Computed values

trigonal TaW$_3$S$_3$Se$_5$ (P3m1), neutral $\mathrm{V_{W}}$ center (next to 3 S and 3 Se), 36-atom supercell, referenced to the pure elements by HSE06+D3(BJ) (remark: doubtful: it includes the strain energy of another functional's geometry) -> formation energy E$_f$ 6.20 eV
tetragonal SrPtNiGa$_2$ (P4/nmm), neutral $\mathrm{Sr_{i}}$ center, 30-atom supercell, referenced to the pure elements by PET-OMat-S (machine-learned potential) -> formation energy E$_f$ 3.11 eV
monoclinic Sc$_6$As$_5$Te (C2/m), neutral $\mathrm{Te_{Sc}}$ center (site 2 of 2), 36-atom supercell, referenced to the pure elements by WC (remark: doubtful: it includes the strain energy of another functional's geometry) -> formation energy E$_f$ 5.05 eV
monoclinic W$_4$Mo$_3$ (C2/m), neutral $\mathrm{V_{W}}$ center (site 1 of 2), in the molybdenum-rich limit, using a cell of 28 atoms by HSE06 (remark: doubtful: it includes the strain energy of another functional's geometry) -> formation energy E$_f$ 4.21 eV
Ta2NbVO10 (Amm2), neutral Nb-on-Ta antisite (site 1 of 2), 28-atom cell, from the pure elements by r²SCAN -> formation energy E$_f$ 0.61 eV
triclinic Ag$_5$Zn$_2$Ga$_4$ (P$\bar{1}$), neutral $\mathrm{V_{Ag}}$ center (site 2 of 3), 33-atom supercell, referenced to the pure elements by HSE06 (remark: doubtful: it includes the strain energy of another functional's geometry) -> formation energy E$_f$ 0.51 eV
In2PBi (I-42d), neutral In vacancy, 32-atom cell, from the pure elements by MACE-MPA-0+D3(BJ) (machine-learned potential) -> formation energy E$_f$ 1.18 eV
Cd2Zn4S3Se3 (P3m1), neutral S vacancy (site 3 of 3), 48-atom cell, from the pure elements by HSE06 -> formation energy E$_f$ 3.88 eV
monoclinic Mg$_3$In$_2$SnO$_8$ (Cm), neutral $\mathrm{Li_{i}}$ center, 28-atom supercell, referenced to the pure elements by MS0 (remark: doubtful: it includes the strain energy of another functional's geometry) -> formation energy E$_f$ -0.05 eV
Cs2SrCdCl6 (Fm-3m), neutral Sr vacancy, 40-atom cell, from the pure elements by r2SCAN+D4 (remark: doubtful: it includes the strain energy of another functional's geometry) -> formation energy E$_f$ 10.32 eV
monoclinic Hf$_5$C$_3$Si$_2$ (C2/m), neutral $\mathrm{V_{Si}}$ center, 30-atom supercell, referenced to the pure elements by r²SCAN -> formation energy E$_f$ 2.17 eV
tetragonal YAlSi (I4$_1$md), neutral $\mathrm{V_{Y}}$ center, 30-atom supercell, referenced to the pure elements by HSE06 (remark: doubtful: it includes the strain energy of another functional's geometry) -> formation energy E$_f$ 3.55 eV
trigonal Cd$_8$S$_3$Se$_5$ (P3m1), neutral $\mathrm{Se_{i}}$ center, 48-atom supercell, referenced to the pure elements by r2SCAN+D3(BJ)-ATM (remark: doubtful: it includes the strain energy of another functional's geometry) -> formation energy E$_f$ 1.31 eV
SnSi6C2Ge5 (P1), neutral C vacancy (next to 3 Si and 1 Sn), 28-atom cell, from the pure elements by PBEsol -> formation energy E$_f$ -0.69 eV
HfPtTe4 (P-3m1), neutral Pt vacancy, 24-atom cell, from the pure elements by HSE06 (remark: doubtful: it includes the strain energy of another functional's geometry) -> formation energy E$_f$ 3.20 eV
orthorhombic In$_3$AlAs$_3$Sb (Pmm2), neutral $\mathrm{Al_{Sb}}$ center, 32-atom supercell, referenced to the pure elements by optB88-vdW (remark: doubtful: it includes the strain energy of another functional's geometry) -> formation energy E$_f$ 1.94 eV